Simulation summary

Formula & Symmetry & Theory & Remark & Result \\
\hline
In2GeSTe2 & Fmm2 & DFT-PBEsol & - & volume 25.7 Å³ per atom \\
LuTlTe2 & R-3m & DFT-PBEsol & without LO-TO splitting & highest zone-center phonon 139 cm⁻¹ \\